Calculated properties

formula  space group  method  remark  alloy formation enthalpy from the Pm-3m parent compounds VPt3 and VPd3 [meV/atom]
tetragonal VPd2Pt  P4/mmm, #123  rev-vdW-DF2  doubtful: it includes the strain energy of another functional's geometry  -16.80
V2Pd5Pt  I4/mmm  WC  doubtful: it includes the strain energy of another functional's geometry  -11.21